DFT results

We ran PBEsol on the band of the bend of OH bonded to Hf and Si (mixed with the Si-O stretch of OH bonded to Si; motion of the slab's own bonds; one mode per cell) at the reacting site after the step O-H* + Hf(OMe)4 → O-Hf(OMe)3* + MeOH on hydroxylated α-cristobalite SiO2(101) (single silanols, 4.9 OH/nm²) (1.6 nm² cell) (remark: not checked against measurements; the product may have lower forms) and found that its infrared intensity (per cell, field normal to the surface) is 130 km/mol.